Hf2Zr2CN3 (space group Cmmm) | GAM | E_f -0.90 eV/atom
Cd1 Mg3 S1 Se1 Te2 (space group Cm), at 4 gigapascals | DFT-PBEsol | V/N 26.7 Å3/atom
As1 In3 N1 Sb1 (space group P3m1), uniaxially strained by +1% along [1-100], zero transverse strain | DFT-r2SCAN (remark: doubtful) | isotropically averaged Drude plasma energy 1.968 eV
F8 Li5 Y1 (space group I-4m2), lattice fixed to that of LaLi5F8 | DFT-HSE06 | lowest zone-center optical phonon frequency (negative if imaginary) -106.2 1/cm
C5 Mo1 W4 (space group Amm2) | HSEsol | electronic DOS in a window of about ±0.2 eV centered on the Fermi energy 0.108 states/eV per atom
In1 N4 Sc2 Y1 (space group P4mm) | DFT (LDA) | E_f -1.62 eV/atom
Cu1 Ni2 Zr1 (space group P4/mmm) | DFT-r2SCAN | V/N 13.6 Å3/atom
Cu1 Ir2 Rh1 (space group I-4m2), lattice fixed to that of Ir2RhPt | HSEsol | electronic DOS in a window of about ±0.2 eV centered on the Fermi energy 0.759 states/eV per atom | avg. Fermi velocity v_F 4.774 10⁵ m/s
Ag2 Sb1 (space group Fm-3m), lattice fixed to that of Rh2Sb | OFR2 | electronic DOS in a window of about ±0.2 eV centered on the Fermi energy 0.297 states/eV per atom | avg. Fermi velocity v_F 11.34 10⁵ m/s
Ge1 N2 Na2 (space group I4/mmm), -1.5% biaxial strain parallel to (100) | SOGGA | lowest zone-center optical phonon frequency (negative if imaginary) 85.37 1/cm
Ag1 Cu1 O2 (space group Pmmm) | DFT-PBEsol | S-wave velocity of the polycrystalline material 1.518 km s⁻¹ | Debye temperature derived from elastic moduli 221.5 K
K1 Rb1 S5 (space group Cm) | LC-ωPBE | calculated E_g^dir 7.767 eV